Calculated properties

With r2SCAN+rVV10, we obtain for K3Mn2H2Cl5 (Immm) a largest atomic moment of 3.82 μB, a magnetisation of 0.00 T and a lead of parallel spins over the best other order of -65 meV per magnetic atom.

With r²SCAN, we obtain for intermetallic Li₃Ni₂ (R3̄m) (remark: the magnetic order is undecided) a largest atomic moment of 0.38 μB, a magnetisation of 0.11 T, a size of the spin polarisation at Fermi level of 10 % and a lead of parallel spins over the best other order of 0.2 meV per magnetic atom.